Computed values

L12 LaSn3 (space group Pm-3m), (111) surface by DFT (r2SCAN) → r2SCAN molecular adsorption energy of H₂O -0.69 eV
ZrPtGa intermetallic (space group Pnma) by DFT (r2SCAN) → modulus of elasticity in shear 60 GPa, E-modulus 162 GPa
titanium tin nitride (Ti₅Sn₂N₃) (space group R3̄m), dilute H solute by DFT (r2SCAN) → solution energy of H on the N site -0.69 eV, enthalpy of solution of H substituting for N at the solubility limit -0.11 eV, volume change per H atom substituting for N 0.3 Å^3
indium gallium oxide (In₂Ga₄O₉) (space group C2/m) by DD-RSH-CAM with spin-orbit coupling → calculated band gap 5.07 eV
antiperovskite Mn3ZnN (space group Pm-3m), (100) surface by RPBE → adsorption energy of atomic nitrogen at the GGA-RPBE level -0.51 eV
palladium chromium titanium oxide (PdCrTiO₆) (space group P4₂nm), (100)-oriented surface, on: cation by r2SCAN+U → CO adsorption energy at a metal or metalloid cation site -0.99 eV, H₂O adsorption energy at a metal or metalloid cation site -1.70 eV
La₂Ag₂Sn₃ intermetallic (space group Cmcm) by r2SCAN+rVV10 → volume 26.0 Å³ per atom
PbSi53 (space group F-43m) by hybrid DFT (HSE06) → calculated band gap 1.04 eV
zinc beryllium oxide (Zn₃BeO₄) (space group I4̄2m) by r2SCAN+rVV10 → electron band mass 0.29 m_0
Sc4P3Te (space group P63/mmc) by r2SCAN+rVV10 → compression modulus 95 GPa
LiSc₃Pt₄ intermetallic (space group Im3̄m) by r2SCAN+rVV10 → modulus of elasticity in shear 31 GPa, E-modulus 87 GPa
Co₂Al₃ intermetallic (space group I4/mmm) by r2SCAN+rVV10 → D_calc 5.45 g cm⁻³, energy relative to competing phases 19 meV atom⁻¹, cohesive energy (E_coh) 4.70 eV/atom, total DOS at the Fermi energy 0.24 per eV per atom